Simulation summary

| Crystal | Symmetry | Case | Theory | Remark | Result |
|---|---|---|---|---|---|
| a-SiO2 terminated by OH at an areal density of 4.1 nm⁻² | - | band of the O-H stretch of hydrogen-bonded OH bonded to Si (one mode per cell) at the reacting site before the step O-H* + (O)2MoCl3* → (O)3MoCl2* + HCl (earlier: MoCl5 binds at O-H and loses Cl as HCl, then the grafted group loses Cl as HCl to another O-H), 1.5 nm² surface cell | r2SCAN+rVV10 | one small patch, and a learned potential made the glass | mean length of the stretching bonds 0.972 Å; hydrogen-bond length from H to O 2.01 Å |
| h-boron nitride | - | substitutional Mg impurity at the B site (Mg_B), at the measured lattice, charge +1, spin 1, about C3v symmetry, nucleus: B with 3 N at 1.44 to 1.45 Å, 2.78 Å from the atom with the most spin, mean of 3 alike | HSE06 | in a test radical the isotropic part was over 25% off the all-electron value | principal ¹¹B hyperfine value (smallest in size) -0.29 MHz; principal ¹¹B hyperfine value (middle in size) -1.36 MHz; principal ¹¹B hyperfine value (largest in size) -1.61 MHz; core-polarization part of the isotropic ¹¹B hyperfine coupling -0.01 MHz |
| rhombohedral lanthanum aluminum oxide | R-3c | substitutional Fe impurity at the Al site (Fe_Al), ground-state configuration in each charge state | HSE06 | rough, as the host's stress is far from linear; the supercell may bias an open shell's anisotropy; not checked against measurements | lowest principal value of the elastic dipole (positive if it expands the crystal) (charge -1, Fermi level at the valence band top) 10.0 eV; middle principal value of the elastic dipole (positive if it expands the crystal) (charge -1, Fermi level at the valence band top) 15.6 eV; highest principal value of the elastic dipole (positive if it expands the crystal) (charge -1, Fermi level at the valence band top) 15.6 eV |
| m-hafnium dioxide | - | complex formed by a substitutional Mg impurity at the Hf site and a substitutional Si impurity at the Hf site (Mg_Hf–Si_Hf), ground-state configuration in each charge state | DD-r2SCAN | not checked against measurements | relaxation volume (charge -2, Fermi level at the valence band top) 2.8 Å³; relaxation volume (charge -2, Fermi level at the conduction band bottom) 0.3 Å³; slope of the formation energy with tensile biaxial strain in the (001) plane (charge -2, Fermi level at the valence band top) 155 meV/%; slope of the formation energy with tensile strain under uniaxial stress along [100] (charge -2, Fermi level at the valence band top) -28 meV/% |
| CaMgSi2O6 (amorphous) | - | one H2 molecule, most stable site in a single supercell, center 2.13 Å from the nearest unperturbed host atom, shortest guest–host distance d(H–O) = 2.17 Å | PBE0-D3(BJ) on r2SCAN+rVV10 geometries | not checked against measurements; a learned potential made the glass; bonds of the glass change | solution energy (from the free gas, negative if bound) 0.03 eV |
| amorphous oxide with a metal composition of In:Ga:Zn = 2:3:1 | - | O atom (bonded to 3 Ga; to 2 Ga and 1 Zn without the defect; 3.19 Å from the defect) at an O vacancy holding two H (charge +2; as one H on metal and a hydroxyl; the missing O was bonded to 1 In and 2 Ga; nearest metals Ga at 1.9 Å, In at 1.9 Å, Ga at 3.1 Å, Ga at 3.2 Å and Ga at 3.6 Å) | LAK on r2SCAN geometries | such values missed their lab check; a learned potential made the glass; includes a lasting rearrangement of the glass; the sign means little, as η is near 1 | quadrupole coupling C_Q of ¹⁷O 3.65 MHz |
| an intermediate of the gas-phase ligand exchange NiH(tmeda)Cl + BH3 → NiH2(tmeda) + BH2Cl | - | triplet, with both the old and the new bonds; tmeda: tetramethylethylenediamine | r2SCAN-D4//ωB97X-D3(BJ) | not checked against measurements; a ground state's spin is unsure | enthalpy at 298 K relative to the separated reactants -101.4 kJ/mol |
| BHF2/Pt(111) adsorption system | - | - | r2SCAN+rVV10//rev-vdW-DF2 | the same calculation in rev-vdW-DF2 missed its lab check; some starts fell apart, so it may be short-lived | adsorption energy (negative if bound) -0.15 eV; formation energy (against HF(g), BH3(g) and H2(g)) -3.17 eV |